Formula & System & Functional & Remark & Maximum Gibbs energy rise from the reactants or any minimum to a later transition state at 25 °C [kJ mol⁻¹] & log10 of the per-bond transition state theory rate in s⁻¹ at 25 °C in 1 M etchant \\
\hline
the aqueous cleavage of the Zr-O bond of Zr(OH)3-OZr(OH)3 (a cluster model of ZrO2) by HF2⁻ & 3 further explicit waters, etchant at 1 mol/L, a path on which the metal first binds the new group & ωB97M-V/C-PCM//B3LYP-D4 & this method missed its lab check; the metal has fewer neighbors than in many solids, so may react far more easily than its film; the metal may hold too few waters; ωB97M-V's barriers on metals are below measured ones; forms with a further bridge, which can be much lower, were left out & 67.1 & 1.0 \\
the aqueous cleavage of the Sc-N bond of Sc(OH)2(H2O)-NHSc(OH)2(H2O) (a cluster model of ScN) by F⁻ & 3 further explicit waters, etchant at 1 mol/L, a path on which the metal first binds the new group & ωB97M-V/SMD//B3LYP-D4 & this method missed its lab check; the metal has fewer neighbors than in many solids, so may react far more easily than its film; the metal may hold too few waters; ωB97M-V's barriers on metals are below measured ones; forms with a further bridge, which can be much lower, were left out & 47.1 & 4.5 \\